formula; symmetry; system; theory; remark; result
Pca2₁ Hf0.5Zr0.5O2 with 3.12% Ca on cation sites, compensated by vacancies on 1.56% of O sites; -; Zr16Hf15CaO63 SQS supercell, one configuration, matched to the polar phase's (111) plane at +2% biaxial strain, own lowest-energy orientation; DFT (LDA); not checked against measurements; "smallest of the three pseudocubic lattice parameters 5.046 Å; second-longest pseudocubic lattice parameter 5.063 Å; long-axis lattice parameter of the pseudocubic cell 5.238 Å"
In-Ga-Zn oxide (amorphous, 1:4:1 metal atomic ratio); -; Ga atom (bonded to 4 O at 1.80 to 1.87 Å) (the higher in coupling of 2 such), sample 2, generated by quenching, no defect introduced; LAK on r2SCAN geometries; "such values missed their lab check; a learned potential made the glass"; quadrupole interaction constant C_Q of the ⁷¹Ga nucleus 16.7 MHz
a-InGaZnO4 at a low density of 5.53 g/cm³; -; "Ga atom (neighbours O at 1.80, 1.84 and 1.87 Å; H at 1.72 Å; nearest metal In at 3.15 Å; 1.72 Å from the defect) at an O vacancy holding one H (charge -1; as H on metal; the missing O was bonded to 2 In, 1 Ga and 1 Zn; nearest metals Zn at 1.9 Å, Ga at 2.0 Å, In at 2.6 Å, In at 2.8 Å and Ga at 3.2 Å)"; LAK ΔSCF on r2SCAN geometries; "not checked against measurements; a learned potential made the glass; metals trap two of the electrons, and in HSE06 such forms are almost never as stable as charge +1; without the cell's charged background, about 0.2 eV higher per unit of positive charge"; XPS chemical shift ΔEb of the Ga 2p level relative to its mean in the defect-free film 0.25 eV
0.25 ML O(hcp)/Ru(0001)-(2×2); -; "O atom (in OH; bonded to H, and to 2 Ru of the surface) of the adsorbed product of the step H2O → OH* + H* (H2O dissociates at a bond to H), coverage 0.99 × 10¹⁴ cm⁻²"; RPBE ΔSCF on r2SCAN+rVV10 geometries; "not checked against measurements; the product may have lower forms"; ΔEB(O 1s) relative to O bound to 2 H in H2O(g), with the adsorbate-free work function φ added to the Fermi-referenced EB -4.03 eV
β-gallia; -; nearest-neighbor V_O–V_Ga pair, charge 0, spin 1/2, on the Ga site with 4 O at a mean 1.84 Å and the O site with 3 Ga at a mean 1.91 Å, about Cs symmetry, nucleus: Ga with 6 O at 1.96 to 2.03 Å, part of the defect, 3.67 Å from the atom with the most spin; r2SCAN on HSE06 geometries; -; "CQ(⁶⁹Ga) 18.1 MHz; net spin within the atom's Voronoi cell -0.001 electrons"
clean Co(0001) surface; -; "Cl atom (bonded to 3 Co of the surface; one of 2 alike) of reacted Si(nPr)Cl3 (split into C3H7ClSi (on Co) and 2 × Cl (on Co)), coverage 1.19 × 10¹⁴ cm⁻²"; RPBE ΔSCF on r2SCAN+rVV10 geometries; "its lab check passed, but had no case like this; other products may be lower"; Cl 2p3/2 XPS peak position on a Fermi-referenced binding-energy scale calibrated with one measured line 198.75 eV
free-standing (010) slab of polar orthorhombic (Pca21) HfO2 with 5 cation layers; -; polar axis along c, clean surfaces; HSE06 on r2SCAN+rVV10 geometries; "not checked against measurements; it may have no barrier to the lower form; only metastable"; "specific surface energy (mean of both faces) 1.96 J/m²; energy measured from that of the bulk P21/c monoclinic structure 717.6 meV per cation; absolute vacuum-level difference between the two surfaces 0.07 eV"
bare Si(100), with buckled dimers (p(2×2)); -; "C atom (bonded to 3 H and Al; one of 2 alike) of intact adsorbed AlMe2Cl, coverage 0.85 per nm²"; r2SCAN ΔSCF on r2SCAN+rVV10 geometries; "its lab check passed, but had no case like this; partly dissociated, with a bond stretched by over 18%; at best metastable, as a reacted form is lower"; C 1s core-level binding energy (CLBE, from the surface's pre-adsorption vacuum level, aligned to one measured peak) 288.25 eV
wurtzite aluminium nitride; #186; Ir_Al center, lowest-energy configuration for each charge state; DD-r2SCAN; not checked against measurements; "charge-state transition level (2+/1+) referenced to the VBM 1.97 eV; linear pressure coefficient of ε(+2/+1) − E_VBM -1 meV/GPa; rate of change with pressure of EC − ET for the (+2/+1) level 45 meV/GPa"
H2S on Ge(100)(2×1) with a single OH and a single H on each dimer, the OH groups aligned on one side of the row; -; 0.78 intact molecules per nm²; RPBE-D3//r2SCAN+rVV10; not checked against measurements; binding energy to the surface (negative if bound) -0.42 eV
pair of neutral Li and Cr atoms in vacuum; -; lowest-energy state found, zero impact parameter, as a function of c.m. collision energy; scalar-relativistic CCSD(T); "not checked against measurements; less sure, as one determinant describes the pair poorly"; "closest-approach distance at 1 eV 1.683 Å; closest-approach distance at 3 eV 1.461 Å"
CoSi2(111)-Si surface carrying an atomic C adlayer; -; supercell area of 1.12 nm²; r2SCAN+rVV10//rev-vdW-DF2; "not checked against measurements; the surface itself rearranges; lies above a mixture of thinner and denser layers in rev-vdW-DF2"; "mean energy of formation per adsorbate from CH4(g) and H2(g) at 3.6 per nm² 2.85 eV; mean energy of formation per adsorbate from CH4(g) and H2(g) at 5.4 per nm² 2.87 eV; mean energy of formation per adsorbate from CH4(g) and H2(g) at 8.1 per nm² 2.78 eV"